zinc-blende InP in F-43m, vacancy of In next to a vacancy of P; hybrid DFT (HSE06); transition level above valence band (+1/0): 0.29 eV; transition level below conduction band (+1/0): 1.06 eV; transition level above valence band (0/-2): 0.97 eV; transition level below conduction band (0/-2): 0.38 eV
monoclinic copper zinc indium sulfide Cu2ZnIn2S5 in Cm, #8, Zn-site Al (Al_Zn), in the growth regime where the defect forms most readily; r2SCAN with HSE06 band edges; formation energy with Fermi level at valence band top (charge +1): -0.39 eV; formation energy with Fermi level at valence band top (charge 0): 0.75 eV; formation energy with Fermi level at valence band top (charge -1): 2.64 eV
orthorhombic calcium titanium oxide Ca2TiO4 in Pnma, #62, Ti-site vanadium; hybrid DFT (HSE06); transition level above valence band (+1/0): 3.40 eV; transition level below conduction band (+1/0): 2.43 eV; transition level above valence band (0/-1): 4.62 eV; transition level below conduction band (0/-1): 1.22 eV
α-aluminum(III) oxide in R-3c, #167, H interstitial adjacent to Al-site Zr (H_i–Zr_Al); PBE0; transition level above valence band (+2/0): 4.64 eV; transition level above valence band (0/-1): 7.36 eV; transition level above valence band (-1/-2): 8.39 eV
monoclinic Bi2CuSbO6 in P2_1/c, #14, Bi on the Cu site (Bi_Cu); hybrid DFT (HSE06) (remark: further charges may be stable); transition level above valence band (+2/0): 1.63 eV; transition level below conduction band (+2/0): 1.24 eV
AgAlO2 in Pna21, Si on Al's site; DD-RSH-CAM; transition level above valence band (+1/0): 3.82 eV; transition level below conduction band (+1/0): 0.07 eV
BaSnSi3O9 in P-6c2, Si on Sn's site; r2SCAN with HSE06 band edges; unpaired electrons (charge +1): 1; unpaired electrons (charge 0): 0.00
orthorhombic Cs2WO4 (caesium tungstate) in Pnma, #62, (101) facet, top layer 2 O, then Cs; DFT (r2SCAN); filled surface states above valence top: 0.54 eV; empty surface states below conduction bottom: 0.30 eV; tensile surface stress averaged over directions: 0.0 N/m
monoclinic hafnium(IV) oxide in P2_1/c, #14, F interstitial adjacent to Hf-site Al (F_i–Al_Hf); hybrid DFT (HSE06) (remark: Al_Hf–F_i(0) can rearrange into a lower defect; Al_Hf–F_i can rearrange into a lower defect); transition level above valence band (0/-2): 2.09 eV; transition level below conduction band (0/-2): 3.60 eV
monoclinic HfZrO4 (hafnium zirconate) in Pc, #7, Hf-site Sc adjacent to Hf-site La (Sc_Hf–La_Hf), ordered alloy; hybrid DFT (HSE06); binding energy (positive if they attract) (La_Hf(-1) + Sc_Hf(-1) → La_Hf–Sc_Hf(-2)): -0.09 eV
β-hafnium molybdate, Hf-site Nb (Nb_Hf); r2SCAN with HSE06 band edges (remark: further charges may be stable); transition level above valence band (+1/0): 3.54 eV; transition level below conduction band (+1/0): 0.84 eV
monoclinic silicon monoarsenide; r2SCAN+rVV10; formation energy: -0.11 eV/atom